Relaxed structures from a DFT study of interstitial Si in Ge4Se3S (P-1)

They can include metastable forms and reference structures, such as a clean host or a free molecule. Learned potentials proposed many of the starting structures, and made any amorphous part.

A periodic cell (Ge32S8Se24Si, charge -2), relaxed in DD-RSH-CAM:
65
Lattice="-11.7588 0.0165 -0.0215 3.5389 -2.9523 -10.8487 -3.7098 -11.5476 0.0072" pbc="T T T"
Ge -9.295 -10.573 -9.828
Ge -5.794 -13.522 -9.566
Ge -11.757 -13.361 -9.591
Ge -1.047 -7.663 -9.561
Ge -3.275 -10.663 -9.456
Ge -6.946 -7.68 -9.548
Ge -4.48 -4.964 -9.452
Ge 1.37 -4.694 -9.431
Se -2.516 -13.694 -9.296
Se -5.787 -10.978 -9.304
Se -9.432 -8.069 -9.317
Se -3.527 -8.091 -9.3
Se -1.161 -5.121 -9.26
Se -8.289 -14.006 -9.235
Se -0.004 -10.876 -9.228
Se -7.037 -5.168 -9.226
Si -8.463 -11.192 -7.607
S -3.07 -10.909 -7.109
Se -6.472 -8.079 -7.068
Se -0.649 -7.974 -7.051
S -4.018 -5.268 -7.092
S -10.058 -4.873 -7.126
Se -7.58 -2.168 -7.096
Se -1.724 -2.249 -7.036
Ge -2.908 -13.284 -6.763
Ge -6.204 -10.62 -6.833
Ge -3.958 -7.676 -6.798
Ge -9.828 -7.638 -6.819
Ge -1.646 -4.801 -6.759
Ge -7.72 -4.679 -6.76
Ge -5.032 -1.941 -6.793
Ge -12.255 -10.524 -6.734
S -9.759 -10.061 -6.372
Ge -1.969 -7.017 -4.264
Ge -4.314 -9.781 -4.199
Ge -11.305 -4.006 -4.185
Ge -5.454 -3.974 -4.216
Ge -8.989 -1.155 -4.167
Ge -3.114 -1.168 -4.221
Ge -7.925 -6.948 -4.137
Se -4.285 -12.32 -3.856
Ge -10.303 -9.699 -3.886
Se -5.399 -6.545 -3.886
S -3.077 -3.569 -3.853
Se -10.178 -12.272 -3.802
S -1.929 -9.38 -3.784
Se -11.235 -6.558 -3.842
S -8.936 -3.581 -3.831
S -7.889 -9.338 -3.698
Se -2.475 -6.462 -1.777
Se -4.856 -9.389 -1.671
Se -11.854 -3.604 -1.695
Se -5.968 -3.601 -1.678
Se -9.413 -0.7 -1.657
Se -3.543 -0.703 -1.685
Se -8.328 -6.45 -1.637
Ge -2.63 -3.952 -1.48
Ge -13.287 -9.68 -1.36
Ge -7.37 -9.717 -1.371
Ge -4.957 -6.858 -1.391
Ge -8.486 -3.925 -1.443
Se -10.769 -9.37 -1.325
Ge -10.848 -6.828 -1.269
Ge -6.036 -1.091 -1.326
Ge -0.146 -1.09 -1.347

A periodic cell (Ge32S8Se24Si), relaxed in HSE06:
65
Lattice="-11.7588 0.0165 -0.0215 3.5389 -2.9523 -10.8487 -3.7098 -11.5476 0.0072" pbc="T T T"
Ge -11.723 -13.372 -9.55
Ge -5.828 -13.471 -9.514
Ge -3.326 -10.658 -9.524
Ge -1.055 -7.685 -9.514
Ge -6.992 -7.632 -9.505
Ge -4.506 -4.892 -9.522
Ge 1.383 -4.794 -9.454
Se -2.468 -13.802 -9.285
Se -3.542 -8.137 -9.268
Se -9.499 -7.947 -9.253
Se -1.137 -5.132 -9.258
Se -8.33 -13.909 -9.228
Se -5.862 -10.936 -9.245
Se -0.039 -10.852 -9.245
Se -7.039 -5.106 -9.231
Ge -9.282 -10.48 -9.117
S -2.867 -11.011 -7.167
S -3.987 -5.31 -7.175
S -9.99 -5.042 -7.119
Se -6.545 -8.009 -7.029
Se -0.648 -7.999 -7.017
Se -1.718 -2.243 -7.033
Se -7.59 -2.147 -7.048
Ge -2.856 -13.373 -6.796
Ge -12.253 -10.565 -6.772
Ge -5.747 -10.431 -6.777
Ge -4.003 -7.678 -6.797
Ge -9.885 -7.483 -6.756
Ge -1.652 -4.823 -6.788
Ge -7.624 -4.687 -6.761
Ge -5.058 -2.487 -6.765
S -9.371 -10.389 -6.705
Si -7.776 -11.807 -6.425
Ge -7.956 -6.891 -4.165
Ge -2.045 -6.915 -4.195
Ge -9.029 -1.147 -4.199
Ge -6.908 -12.616 -4.067
Ge -4.432 -9.613 -4.112
Ge 0.413 -3.955 -4.138
Ge -5.616 -3.9 -4.113
Ge -10.342 -9.666 -4.033
Se -4.456 -12.198 -3.884
Se -5.429 -6.449 -3.87
S -3.206 -3.413 -3.869
Se -10.258 -12.239 -3.801
S -7.93 -9.281 -3.758
S -2.032 -9.308 -3.787
Se -11.296 -6.471 -3.829
S -8.975 -3.539 -3.796
Se -8.389 -6.423 -1.654
Se -2.521 -6.374 -1.717
Se -11.924 -3.523 -1.697
Se -9.544 -0.631 -1.711
Se -3.664 -0.589 -1.7
Se -4.942 -9.289 -1.603
Se -6.033 -3.549 -1.58
Se -10.84 -9.324 -1.544
Ge -2.684 -3.86 -1.477
Ge -13.379 -9.648 -1.448
Ge -7.464 -9.577 -1.412
Ge -5.011 -6.759 -1.372
Ge -8.543 -3.899 -1.407
Ge -0.265 -1.023 -1.367
Ge -10.884 -6.779 -1.316
Ge -6.162 -1.03 -1.323

A periodic cell (Ge32S8Se24Si), relaxed in r2SCAN+rVV10:
65
Lattice="-11.7588 0.0165 -0.0215 3.5389 -2.9523 -10.8487 -3.7098 -11.5476 0.0072" pbc="T T T"
Ge -11.713 -13.377 -9.56
Ge -5.823 -13.476 -9.516
Ge -3.323 -10.662 -9.515
Ge -1.049 -7.692 -9.52
Ge -6.981 -7.646 -9.512
Ge -4.507 -4.893 -9.521
Ge 1.386 -4.798 -9.454
Se -2.46 -13.803 -9.285
Se -0.035 -10.858 -9.25
Se -3.537 -8.137 -9.266
Se -9.49 -7.954 -9.261
Se -1.136 -5.141 -9.255
Se -8.332 -13.903 -9.229
Se -5.862 -10.939 -9.239
Se -7.039 -5.118 -9.233
Ge -9.275 -10.49 -9.129
S -3.988 -5.304 -7.161
S -2.87 -11.013 -7.147
S -9.99 -5.044 -7.11
Se -6.537 -8.005 -7.026
Se -0.639 -8.007 -7.015
Se -1.7 -2.256 -7.031
Se -7.587 -2.154 -7.048
Ge -2.842 -13.382 -6.786
Ge -12.248 -10.572 -6.766
Ge -5.752 -10.425 -6.762
Ge -3.992 -7.675 -6.788
Ge -9.875 -7.488 -6.754
Ge -1.645 -4.833 -6.775
Ge -7.621 -4.697 -6.752
Ge -5.06 -2.487 -6.757
S -9.359 -10.401 -6.704
Si -7.769 -11.816 -6.403
Ge -7.969 -6.881 -4.173
Ge -2.056 -6.909 -4.194
Ge 0.397 -3.948 -4.15
Ge -9.045 -1.136 -4.204
Ge -6.909 -12.613 -4.056
Ge -4.445 -9.618 -4.14
Ge -5.613 -3.89 -4.14
Ge -10.348 -9.659 -4.038
Se -4.452 -12.199 -3.889
Se -5.437 -6.44 -3.88
S -3.197 -3.421 -3.88
Se -10.271 -12.233 -3.8
S -7.928 -9.277 -3.772
S -2.039 -9.312 -3.802
Se -11.305 -6.464 -3.831
S -8.985 -3.536 -3.809
Se -8.395 -6.415 -1.652
Se -2.52 -6.374 -1.704
Se -11.926 -3.519 -1.696
Se -9.548 -0.626 -1.705
Se -3.668 -0.591 -1.679
Se -4.946 -9.281 -1.616
Se -6.035 -3.54 -1.592
Se -10.844 -9.315 -1.542
Ge -2.686 -3.858 -1.477
Ge -13.383 -9.64 -1.45
Ge -7.465 -9.572 -1.416
Ge -5.015 -6.751 -1.373
Ge -8.546 -3.889 -1.409
Ge -0.271 -1.019 -1.363
Ge -10.892 -6.77 -1.311
Ge -6.171 -1.024 -1.315

A periodic cell (Ge32S8Se24Si, charge +1, atomic moments summing to 0.6 μB), relaxed in r2SCAN+rVV10:
65
Lattice="-11.7588 0.0165 -0.0215 3.5389 -2.9523 -10.8487 -3.7098 -11.5476 0.0072" pbc="T T T"
Ge -5.97 -13.353 -9.591
Ge -11.76 -13.434 -9.458
Ge -6.975 -7.664 -9.491
Ge -1.092 -7.569 -9.475
Ge 1.32 -4.768 -9.518
Ge -9.333 -10.597 -9.386
Ge -3.451 -10.395 -9.41
Ge -4.658 -4.734 -9.439
Se -8.472 -13.724 -9.265
Se -7.179 -5.125 -9.323
Se -2.522 -13.793 -9.211
Se -5.986 -10.824 -9.219
Se -9.465 -8.054 -9.227
Se -3.601 -7.844 -9.204
Se -1.183 -5.046 -9.183
Se -0.091 -10.926 -9.137
S -9.825 -5.258 -7.163
Se -1.901 -2.061 -7.066
S -8.883 -10.896 -7.015
S -3.094 -10.58 -7.046
Se -6.591 -7.979 -6.982
Se -0.647 -7.934 -6.967
S -4.598 -4.98 -7.044
Se -7.599 -2.291 -6.979
Ge -3.087 -13.17 -6.819
Ge -7.195 -4.819 -6.764
Ge -1.851 -4.628 -6.766
Ge -8.81 -13.326 -6.734
Ge -6.501 -10.523 -6.695
Ge -0.722 -10.457 -6.666
Ge -9.892 -7.678 -6.724
Ge -4.146 -7.334 -6.669
Ge 0.43 -4 -5.961
Ge -10.229 -9.78 -4.117
Ge -4.382 -9.685 -4.124
Ge -7.882 -6.961 -4.11
Ge -2.021 -6.879 -4.075
Ge -5.438 -3.985 -4.108
Ge -8.995 -1.22 -4.143
Ge -3.149 -1.125 -4.143
Se -4.329 -12.252 -3.889
S -3.054 -3.567 -3.856
Se -10.213 -12.325 -3.815
S -7.848 -9.376 -3.779
S -1.982 -9.282 -3.772
Se -5.348 -6.526 -3.798
Si -10.833 -4.314 -3.673
Se -11.151 -6.599 -3.63
S -8.785 -3.67 -3.544
Se -11.827 -3.564 -1.721
Se -9.466 -0.633 -1.669
Se -10.745 -9.445 -1.597
Se -4.881 -9.379 -1.607
Se -2.455 -6.436 -1.579
Se -5.833 -3.623 -1.576
Se -3.57 -0.692 -1.627
Se -8.226 -6.561 -1.531
Ge -2.649 -3.917 -1.497
Ge -13.292 -9.655 -1.41
Ge -7.408 -9.705 -1.394
Ge -0.186 -0.99 -1.41
Ge -4.952 -6.851 -1.271
Ge -6.056 -1.087 -1.299
Ge -8.276 -4.067 -1.058
Ge -10.703 -6.972 -1.05
